Computed values

- Sn on Ga's site near the interface of amorphous Al2O3 on β-Ga2O3(-201), 2.3 Å into β-Ga2O3 from interface 1: HSE06 (remark: one site in one model; shallow levels aren't counted) stable charge across the gap of β-Ga2O3 1 e